DFT results

[vdW-DF3-opt2] full-Heusler ZrRu2Sn: density of states within about 0.4 eV of the Fermi level = 0.218 states/eV per atom
[HSE06 hybrid DFT] Cu2Al5 [R-3m], neutral Al-on-Cu antisite, 49-atom cell: density of states within about 0.4 eV of the Fermi level = 0.289 states/eV per atom
[SOGGA] RhNi5In3Sn3 [No. 25], neutral V_{In} (next to 3 In and 6 Ni), 24-atom cell: density of states within about 0.4 eV of the Fermi level = 0.545 states/eV per atom
[vdW-DF3-opt1] Ta4Mo3Ir [Pmmm], neutral Ir vacancy, 32-atom cell: density of states within about 0.4 eV of the Fermi level = 0.622 states/eV per atom
[r2SCAN meta-GGA] Ca6Zn5Sn [Immm]: density of states within about 0.4 eV of the Fermi level = 0.520 states/eV per atom
[DFT-LDA] D019 MoCo3: density of states within about 0.4 eV of the Fermi level = 1.026 states/eV per atom, largest spin moment on one atom = 0.002 μB
[r2SCAN meta-GGA] Sr2Pd4InAs3 [No. 21], Ca_{Sr}, 1 in 6: density of states within about 0.4 eV of the Fermi level = 0.510 states/eV per atom
[HSE06 hybrid DFT] CoNiAs [No. 216], Cu_{Co}, 1 in 8: density of states within about 0.4 eV of the Fermi level = 0.421 states/eV per atom, spin polarisation near the Fermi level = -3.17 %, net spin moment of the cell = 9.943 μB, largest spin moment on one atom = 1.806 μB